First-principles data

Within r2SCAN, a Ga atom (bonded to 5 O at 1.88 to 1.96 Å) in non-crystalline InGaZnO4 (non-defective cell, melt-quench realization 1) (remark: such values missed their lab check; a learned potential made the glass) is found to have a ⁷¹Ga quadrupolar coupling constant C_Q of 19.7 MHz and an asymmetry parameter η of the electric field gradient tensor of 0.32.